Computed values

Crystal  Theory  log10 of the exposure required to coat the hole, in Pa·s
BCl3, 200 °C  B3LYP-D3(BJ) saddle energies with OrbMol vibrations in transition-state theory and a hole-coating simulation  1.48